Within PBEsol, the band of the rock of NH2 bonded to two Mo (one mode per cell) at the reacting site before the step NH2* → NH* + H* (earlier: NH2 is adsorbed alone) on adsorbate-free Mo(110) (simulation cell of 1.1 nm²) (remark: such values missed their lab check in r2SCAN+rVV10) is found to have a harmonic vibrational frequency of 589 cm^-1.

Si-substituted BAs (F-43m, As-site dopant fraction 6.25%, dopant concentration 2.3×10²¹ cm⁻³) (regularly spaced neutral dopants, constrained to the pristine r2SCAN cell, no SO coupling) was studied in r2SCAN (remark: not checked against measurements), where its VBM shift upon doping, with host-core alignment equals 0.193 eV, its spectral weight retained by the valence band edge equals 97 %, its projection of the VBM state onto Si equals 4.3 %, its EC(doped) − EC(undoped) with the host cores aligned equals 0.121 eV, its spectral weight PKm(k) of the conduction band edge state equals 99 % and its Si character at the bottom of the conduction band equals 2.3 %.

Within HISS, the near-interfacial N_Si defect with H incorporated in HfO2-on-Si(001) (at a depth of 1.8 Å in Si, measured from interface 1 between its upper (001) face and HfO2) (remark: one site in one model; one charge is only metastable; the passivant doesn't stay bonded at the defect; includes a wider rearrangement of the stack; its depth differs with its charge; the same calculation in HSE06 missed its lab check) is found to have an energy of the +2/0 charge transition level above the valence-band maximum of silicon of -1.59 eV, an energy of the +1/0 charge transition level above the valence-band maximum of silicon of -3.28 eV and an energy of the 0/-1 charge transition level above the valence-band maximum of silicon of 2.63 eV.

Scandium-site bismuth (Bi(Sc)) in ScAl [Pm-3m, No. 221] (element-rich limits at μi = μi(pure element) or where a vacancy formation energy reaches zero, other compounds neglected) was studied in PBEsol on r2SCAN geometries (remark: not checked against measurements; may not be converged with the cell's size), where its defect formation energy of dissolved Bi, Sc-rich chemical potentials, bulk Bi reference equals 2.15 eV and its defect formation energy of dissolved Bi, Al-rich chemical potentials, bulk Bi reference equals 1.21 eV.

the pre-reactive complex for the oxidative addition reaction IrCl3 + SiH2Cl2 → IrH(SiHCl2)Cl3 in the gas phase (total spin 1) was studied in PBE0-D3(BJ)//ωB97X-D3(BJ) (remark: not checked against measurements; strong spin-orbit coupling is left out), where its ΔH(298 K) relative to separated reactants equals -60.7 kJ/mol.

An In atom (neighbours O at 2.11, 2.14, 2.22, 2.25, 2.28 and 2.29 Å; nearest metal Ga at 3.14 Å; 2.23 Å from the defect) at an O vacancy (charge +2; the missing O was bonded to 2 In and 1 Ga; nearest metals In at 2.2 Å, In at 2.2 Å, Ga at 2.9 Å, In at 3.1 Å and Ga at 3.2 Å) in amorphous In-Ga-O with In:Ga = 2:1 was studied in LAK on r2SCAN geometries (remark: such values missed their lab check, which had only other elements; a learned potential made the glass), where its QCC C_Q for In-115 equals 185 MHz and its asymmetry parameter η of the electric field gradient tensor equals 0.73.

gaseous As(OtBu)2 (name: bis(tert-butoxo)arsenic) was studied in ωB97M-V//ωB97X-D3(BJ) (remark: not checked against measurements), where its adiabatic electron affinity equals 1.04 eV.

Within CCSD(T)//ωB97X-D3(BJ), F⁻ formation from gaseous CF3CHFCF3 by electron-induced ion-pair dissociation, leaving CF3CHFCF2⁺ (parent molecule: 1,1,1,2,3,3,3-heptafluoropropane) (remark: not checked against measurements) is found to have a minimum energy thermochemically required for the reaction at 0 K of 10.71 eV.

Within HSE06 ΔSCF on r2SCAN geometries, a missing gallium atom next to arsenic-site sulfur (v(Ga)–S(As)) in cubic GaAs (charge -2, atom: As with 3 Ga at 2.42 to 2.43 Å, 2.2 Å from the defect) (remark: such values missed their lab check; one k-point can split like atoms by about 0.3 eV) is found to have an As 3d core-level shift (CLS) referenced to the ideal bulk crystal of -1.16 eV.

The band of the O-H stretch of hydrogen-bonded OH bonded to two Al and Hf (the higher in wavenumber of 2 such; one mode per cell) at the reacting site after the step O-H* + Hf(OMe)4 → O-Hf(OMe)3* + MeOH on hydroxylated α-Al2O3(0001), with 15.3 bridging OH per nm² (1.4 nm² cell) was studied in PBEsol (remark: the product may have lower forms), where its bond length averaged over the stretching bonds equals 0.980 Å.

The reaction Si-O + HCl → Si-Cl + H-O of one molecule with one Si-O bond in non-crystalline SiOCN with 11 atom % H (represented by Si40O40N18C10H14) (one bond selected for low TS and product energies, r = 1.63 Å, CN(attacked Si) = 4 O, CN(leaving O) = 2 Si, angle at the leaving atom 144°) was studied in r2SCAN on r2SCAN+rVV10 geometries (remark: barely checked against measurements; the glass is a bond-switching model; probably about 0.2 eV too low, to judge by coupled cluster on molecules), where its reaction barrier measured from the free molecule and the empty glass equals 0.65 eV and its Ea (from the molecule's lowest state next to the bond) equals 0.93 eV.

Within HSE06 on r2SCAN geometries, S-substituted AlP (F-43m, P-site dopant fraction 6.25%, dopant concentration 1.5×10²¹ cm⁻³) (regularly spaced neutral dopants, constrained to the pristine r2SCAN cell, no SO coupling) (remark: not checked against measurements) is found to have a scattering potential of the dopant for conduction electrons (product of cell volume and r.m.s. matrix element, wave vector change 1.15 Å⁻¹, 0.00 eV from the band edge) of 49 eV Å³.

one W adatom on the Au(111) surface biaxially compressed by 3% was studied in PBEsol (remark: the same calculation in r2SCAN+rVV10 missed its lab check on metal adatoms; the adatom is metastable, as it's lower once it enters or rearranges the surface), where its ΔE_ads from the free atom (negative = exothermic) equals -3.536 eV.

Within rev-vdW-DF2, the band of the bend of OH bonded to Hf and Si (one mode per cell) at the reacting site before the step O-H* + O-HfI3* → (O)2HfI2* + HI (earlier: HfI4 binds at O-H and loses I as HI) on amorphous SiO2 surface with 4.1 OH groups per nm² (simulation cell of 1.5 nm²) (remark: such values missed their lab check in r2SCAN+rVV10; one small patch, and a learned potential made the glass) is found to have a harmonic vibrational frequency of 1209 cm^-1.

The band of the rock of CH3 bonded to Si (the highest in wavenumber of 3 such; 2 modes per cell) at the reacting site after the step SiMe2(NMe2)2 → SiMe2(NMe2)* + NMe2* on bare (-111) surface of monoclinic HfO2 (simulation cell of 1.3 nm²) was studied in PBEsol (remark: not checked against measurements; the product may have lower forms; rough, from few k-points), where its IR intensity per cell summed over both in-plane directions equals 270 km/mol.

Within optB88-vdW on rev-vdW-DF2 geometries, an ordered monolayer of the phosphonic acid C8H19O3P (R-PO(OH)2 → RPO3H* + ½ H2, R = octyl) on bare Pt(111) substrate (2-molecule cell, 4.28 molecules/nm²) (remark: not checked against measurements; includes a rearrangement of the surface) is found to have a reaction energy per molecule relative to the uncoated surface and gas-phase molecules (negative = favorable) of -1.79 eV.

The reaction Si-O + HBr → Si-Br + H-O of one molecule with one Si-O bond in organosilicate glass (SiCOH) with CH3/Si = 1/3 (Si30C10O55H30 model) (typical-bond average, N = 3) was studied in r2SCAN on r2SCAN+rVV10 geometries (remark: the same calculation in r2SCAN+rVV10 missed its lab check on reaction energies; the glass is a bond-switching model; at some sites the attacked bond doesn't fully break), where its energy of reaction from the separated gas molecule and glass, negative when energetically favored equals 1.49 eV.

Aluminum-site zirconium next to aluminum-site boron (Zr(Al)–B(Al)) in w-AlN (charge -1, spin 1, about Cs symmetry, nucleus: Al with 4 N at 1.87 to 1.90 Å, 5.39 Å from the atom with the most spin, mean of 2 alike) was studied in DD-PBE0 on HSE06 geometries (remark: sensitive to the k-mesh; the isotropic part lacks core polarization), where its ²⁷Al isotropic hyperfine coupling constant equals 9.16 MHz and its ²⁷Al dipolar hyperfine coupling b (A∥ = a_iso + 2b) equals 0.63 MHz.

Within r2SCAN+rVV10, a surface Zr atom (bonded to 6 O, and to P of the adsorbate; 1.1 Å below the adsorbate-free surface's top heavy atom) beside intact adsorbed PH3 on bare m-ZrO2(-111) surface (adsorption density 0.75 nm⁻²) is found to have a smallest bond length d(Zr–O) of 2.08 Å, a largest bond length d(Zr–O) of 2.31 Å and a Zr–P bond length to the adsorbate of 2.88 Å.

TiBr4* + SiI3* → TiBr3* + SiBrI3* on the Si-terminated C49-TiSi2(021) surface, Miller indices referred to axes a < c < b was studied in r2SCAN+rVV10//rev-vdW-DF2 (remark: this method puts whole depositions too far uphill; an adsorbed state has a lower form, perhaps behind a barrier; the surface itself rearranges; an adsorbate has partly split), where its reaction energy at infinite separation of the adsorbed species equals 0.08 eV.

An O atom (bonded to 1 In, 2 Ga and 1 Zn; 3.38 Å from the defect) at an O vacancy with one H 4.1 Å away (charge -1; as H on metal; the missing O was bonded to 2 Ga and 1 Zn; the metals nearest to the vacant site are In at 2.0 Å, In at 2.1 Å, In at 2.4 Å, Ga at 2.8 Å and Ga at 3.5 Å) in amorphous InGaZnO4 was studied in r2SCAN (remark: such values missed their lab check; a learned potential made the glass; it may ionize in a larger cell; metals trap two of the electrons, and in HSE06 such forms are almost never as stable as charge +1), where its C_Q(¹⁷O) equals -2.12 MHz and its asymmetry parameter η of the electric field gradient tensor equals 0.79.

An O atom (bonded to 2 Ga and 1 Zn; 3.69 Å from the defect) at an O vacancy (charge +2; the missing O was bonded to 2 Ga and 1 Zn; nearest metals Ga at 2.0 Å, Ga at 2.1 Å, Zn at 2.1 Å, Ga at 2.2 Å and Ga at 3.2 Å) in amorphous Ga-Zn-O with Ga:Zn = 1:1 was studied in r2SCAN (remark: not checked against measurements; a learned potential made the glass; includes a lasting rearrangement of the glass; without the cell's charged background, about 0.2 eV higher per unit of positive charge; with the core hole its sign may differ), where its O 1s binding energy shift in the initial-state approximation, relative to the O mean in the pristine film equals 0.05 eV and its initial-state O 1s core-level shift (CLS) from the same atom's binding energy in the pristine structure equals 0.07 eV.

gaseous Co(MeCp)(C4H6) (name: (butadiene)(methylcyclopentadienyl)cobalt) was studied in r2SCAN-D4//ωB97X-D3(BJ) (remark: not checked against measurements; a ground state's spin is unsure), where its vertical detachment energy of the isomerized anion equals 1.08 eV.

the splitting of surface-bound SiH4 into surface-bound SiH3 and H on the Co/Si-terminated (100) face of CoSi already carrying 3.4 CO adsorbates per square nanometer (A = 1.17 nm²) was studied in RPBE//rev-vdW-DF2, where its reverse activation barrier from the separately adsorbed products equals 0.42 eV and its apparent activation barrier, referenced to the gas-phase reactant equals -0.38 eV.

Within r2SCAN, Ba- and W-codoped o-Hf0.5Zr0.5O2 (Pca2₁), Ba at 3.12% and W at 3.12% of the cation sublattice (stress-free, one Hf15Zr15BaWO64 SQS, monodomain, 1 = long axis, 3 = polarization direction with fluorite as the nonpolar reference) (remark: not checked against measurements) is found to have an elastic constant C11 of 259 GPa, an elastic constant C22 of 366 GPa, an elastic constant C33 of 351 GPa, an elastic constant C23 of 121 GPa, an elastic constant C13 of 70 GPa and an elastic constant C12 of 104 GPa.

Within r2SCAN, Mg-substituted polar orthorhombic HfO2 with Mg on 3.12% of cation sites, having compensating vacancies on 1.56% and uncompensated vacancies on 1.56% of its O sites (cell and ions relaxed to zero stress, single Hf31MgO62 SQS cell) (remark: not checked against measurements) is found to have an εr^S (static, mean) of 21.5, a mean optical dielectric constant of 4.79, a low-frequency dielectric constant along [100], the long axis, at constant strain of 18.9, a static relative permittivity εr along the b axis at constant strain of 23.0 and an ε33^S (static, polar axis c) of 22.5.

Within r2SCAN, La on Si's site in IrSi [Pnma] (rich limits set by the pure elements or spontaneous vacancies, ignoring other compounds) (remark: not checked against measurements; may not be converged with the cell's size) is found to have a defect formation energy of dissolved La, Ir-rich chemical potentials, bulk La reference of 1.64 eV and a defect formation energy of dissolved La, Si-rich chemical potentials, bulk La reference of 3.10 eV.

Within r2SCAN+rVV10//rev-vdW-DF2, Al(CH3)I adsorbed on Al-terminated D023-ZrAl3(110) (remark: the same calculation in rev-vdW-DF2 missed its lab check; some starts fell apart, so it may be short-lived) is found to have a formation energy (reference phases: Al(s), CH4(g), HI(g), H2(g)) of -1.65 eV.

Within RPBE, the Σ51 (551)[1-10] symmetric tilt grain boundary in fcc Cu (loaded normal to the GB at 0 K, lateral dimensions fixed, 48-site bicrystal, minimum width 2.5 Å, GB spacing 12 Å, 450 eV cutoff, strain relative to the clean bicrystal length, tension positive) (remark: not fully relaxed) is found to have a stress along the loading direction at 22.5% strain of 10.0 GPa, a stress along the loading direction at 24% strain of 9.0 GPa, a stress along the loading direction at 27% strain of 10.0 GPa and a stress along the loading direction at 30% strain of 9.6 GPa.

Within RPBE, a 4-atom Zn cluster on bare Ta-terminated θ-TaN(0001) (most favorable adsorption geometry found, cluster unreacted with the surface) (remark: the same calculation in r2SCAN+rVV10 missed its lab check; a larger cell may hold a lower, longer shape) is found to have a binding energy per atom relative to isolated adatoms (positive = bound) of -0.05 eV, a detachment energy of one atom to an isolated adatom of -0.07 eV, an E_f/atom, referenced to the bulk metal of -0.61 eV, an Eb/n relative to isolated gas-phase atoms (positive = bound) of 1.35 eV and a reaction energy for dissociation into adsorbed fragments of 2 and 2 atoms of 0.01 eV.

Within HSE06, substitutional C on an O site near the amorphous HfO2/amorphous InGa3Zn2O8 interface (1.9 angstroms inside the InGa3Zn2O8 (amorphous) from interface 1) (remark: one site in one model; one charge is only metastable; includes a wider rearrangement of the stack; this method missed its lab check) is found to have a (+4/+3) charge transition level above the VBM of amorphous InGa3Zn2O8 of 4.13 eV, a (+2/+1) charge transition level above the VBM of amorphous InGa3Zn2O8 of 5.23 eV and a (0/-1) charge transition level above the VBM of amorphous InGa3Zn2O8 of 4.42 eV.

Within HSE06 on r2SCAN+rVV10 geometries, tetragonal (P42/nmc) Hf0.5Zr0.5O2 with Y on 12.5% of the cation sites and F on 6.25% of the anion sites (stress-free, one quasi-random Hf14Zr14Y4O60F4 cell) (remark: the same calculation in r2SCAN+rVV10 missed its lab check) is found to have a relative energy (polar Pca2_1 phase = 0) of 36.3 meV per formula unit.